Simulation summary

| Crystal | Functional | Remark | Result |
|---|---|---|---|
| face-centered cubic Pt(100)/cubic Fe3O4(100) interface | r2SCAN+rVV10 | - | work of separation per unit area 2.58 J/m2; d_min (film–substrate) 2.41 Å; ΔΦ (film relative to the substrate) 1.90 eV |
| Im-3m Ta(110) on C2/c Cu6Sn5(001) | r2SCAN+rVV10 | - | work of separation per unit area 3.37 J/m2; d_min (film–substrate) 2.57 Å; ΔΦ (film relative to the substrate) 0.328 eV |
| hexagonal Mg(0001)/cubic YMg(100) interface, lattice match 4 | r2SCAN+rVV10 | - | work of separation per unit area 1.61 J/m2; d_min (film–substrate) 3.13 Å; ΔΦ (film relative to the substrate) 0.840 eV |
| rhombohedral perovskite LaCuO3(01-12)/tetragonal Hf3Te2(001) interface, lattice match 2 | r2SCAN+rVV10 | - | work of separation per unit area 0.713 J/m2; d_min (film–substrate) 3.21 Å; ΔΦ (film relative to the substrate) 1.84 eV |
| Im-3m Nb(110) on Pnma Cs2S(001) | r2SCAN+rVV10 | this method failed a lab check: work of separation | work of separation per unit area 1.05 J/m2 |
| wurtz-stannite AgCd2GaS4(110)/hexagonal ZnO(0001)A interface, lattice match 2 | r2SCAN+rVV10 | - | work of separation per unit area 1.29 J/m2; d_min (film–substrate) 2.24 Å; interface dipole potential 1.34 eV |
| B3 BeTe(110)/tetragonal BaTiO3(110) interface, lattice match 3 | r2SCAN+rVV10 | - | work of separation per unit area 1.09 J/m2; d_min (film–substrate) 1.53 Å |
| face-centered cubic Pt(100)/tetragonal MnGa(001) interface | r2SCAN+rVV10 | - | work of separation per unit area 6.12 J/m2; d_min (film–substrate) 2.66 Å |
| high-temperature hexagonal BaAl2O4(0001)/cubic InSb(111)A interface | r2SCAN+rVV10 | - | work of separation per unit area 0.916 J/m2; d_min (film–substrate) 2.18 Å; interface dipole potential -2.22 eV |
| face-centered cubic Pt(111)/orthorhombic Si2N2O(110) interface, lattice match 4 | r2SCAN+rVV10 | this method failed a lab check: work of separation | work of separation per unit area 2.01 J/m2 |
| Fd-3m YRh2(100) on R-3m Bi2GeTe4(0001) | r2SCAN+rVV10 | this method failed a lab check: work of separation | work of separation per unit area 2.15 J/m2 |
| hexagonal AlN(10-10)/orthorhombic LaYO3(110) interface | r2SCAN+rVV10 | - | work of separation per unit area 2.62 J/m2; d_min (film–substrate) 1.75 Å; interface dipole potential 2.22 eV |
| R-3m PdCoO2(01-12) on R3m NiS(11-20) | r2SCAN+rVV10 | - | work of separation per unit area 1.27 J/m2; d_min (film–substrate) 1.96 Å; ΔΦ (film relative to the substrate) -0.428 eV |
| tetragonal CuInSe2(110)/cubic InP(110) interface | r2SCAN+rVV10 | - | work of separation per unit area 1.37 J/m2; d_min (film–substrate) 2.23 Å; interface dipole potential 0.161 eV |
| Fm-3m Cs2ZrCl6(111) on R-3m KTbS2(0001) | r2SCAN+rVV10 | - | work of separation per unit area 0.425 J/m2; d_min (film–substrate) 2.96 Å; interface dipole potential 1.54 eV |
| orthorhombic Sr2Si(001)/cubic GaAs(100) interface | r2SCAN+rVV10 | - | work of separation per unit area 1.34 J/m2; d_min (film–substrate) 2.31 Å; interface dipole potential -1.99 eV |